Calculated properties

PBE0-D3(BJ)//ωB97X-D3(BJ) gives the gas-phase dissociative electron attachment e⁻ + TiCpF2 → TiCpF + F⁻ (remark: not checked against measurements) a thermodynamic threshold energy at 0 K of 2.79 eV.
HSE06 on r2SCAN+rVV10 geometries predicts that a rutile TiO2 supercell (16 formula units) containing 1 oxygen vacancy and 2 Al substituting for Ti (lowest arrangement found, (101) film strained 50% of the way to the lattice of IrO2, space group Cm) (remark: not checked against measurements; the rutile cell can't hold a distortion that may lower it; functionals give different space groups; for one orientation of the dopants) has a calculated E_g of 3.52 eV.
DFT-HSE06 predicts that Fe at the Ti position (Fe(Ti)) in anatase (titanium(IV) oxide) (charge +2, spin 2, about Cs symmetry, nucleus: O with 1 Fe at 1.90 Å and 2 Ti at 2.16 to 2.33 Å, 1.9 Å from the atom with the most spin) (remark: a lower, rearranged state exists) has an isotropic hyperfine interaction with the oxygen-17 nucleus of -17.2 MHz, an A_dip(¹⁷O) (A∥ = A_iso + 2A_dip) of -31.5 MHz, a ¹⁷O quadrupole coupling constant of -12.3 MHz, a quadrupole asymmetry parameter of 0.67, a net unpaired spin inside the atomic Voronoi polyhedron of 0.877 electrons and a N_s↑ − N_s↓ in the atom's PAW sphere of 0.014 electrons.
r2SCAN+rVV10 gives the band of the Si-O stretch of OH bonded to Si (mixed with the motion of the slab's own bonds; the higher in wavenumber of 2 such; one mode per cell) at the reacting site after the step O-H* + MoOCl4 → O-MoOCl3* + HCl on α-cristobalite SiO2(101) with 4.9 single silanols per nm² (1.6 nm² cell) (remark: the product may have lower forms) a mean bond length ⟨r⟩ of the stretching bonds of 1.619 Å, an interatomic force constant along the bond axis, from the Cartesian Hessian of 28.4 eV/Å² and a contribution of the assigned motion to the band of 46 %.
r2SCAN ΔSCF on r2SCAN+rVV10 geometries predicts that an F atom (bonded to Al of the surface; one of 3 alike) of reacted NF3 (split into NO (with O from the slab, with no bond to the surface) and 3 × F (on Al)) on clean α-Al2O3(0001) surface (coverage 0.73 per nm²) (remark: not checked against measurements; other products may be lower) has a ΔBE(F 1s) vs. F bonded to N in NF3(g) of -5.43 eV, a ΔBE_initial(F 1s) vs. F bonded to N in NF3(g) of -4.23 eV and a final-state component ΔE_final of the F 1s shift from F bonded to N in NF3 gas of -1.20 eV.
r2SCAN+rVV10 gives a free-standing (110) film of 8 cation layers cut from tetragonal (P42/nmc) ZrO2 (indexed on a 3.6 × 3.6 × 5.2 Å cell, with 2 H2O taken up on each face per 26 Å² cell) (remark: not checked against measurements) an expansion (+) or contraction (−) of the 1–2 cation layer spacing relative to bulk (numbering starts at the outermost layer, both faces averaged) of 0.0 %, an expansion (+) or contraction (−) of the 2–3 cation layer spacing relative to bulk (numbering starts at the outermost layer, both faces averaged) of -0.1 %, an expansion (+) or contraction (−) of the 3–4 cation layer spacing relative to bulk (numbering starts at the outermost layer, both faces averaged) of 0.1 % and an expansion (+) or contraction (−) of the 4–5 cation layer spacing relative to bulk (numbering starts at the outermost layer, both faces averaged) of 0.0 %.
DFT-r2SCAN predicts that heavily germanium-doped GaAs (F-43m, 1.4×10²¹ dopant atoms/cm³ on 6.25% of the gallium sites) (periodic array of neutral dopants, at the undoped r2SCAN lattice, no spin-orbit coupling) (remark: the same calculation in HSE06 missed its lab check) has a calculated band gap change of the undoped host at the same electron concentration in a jellium background of -0.008 eV.
DFT (LDA) gives polar orthorhombic (Pca21) ZrO2 with In on 12.5% of the cation sites and compensating vacancies on 3.12% of the O sites (stress-free, one quasi-random Zr28In4O62 cell) (remark: not checked against measurements) an a lattice parameter of 5.209 Å, a unit-cell edge b of 5.037 Å and a lattice constant c of 5.057 Å.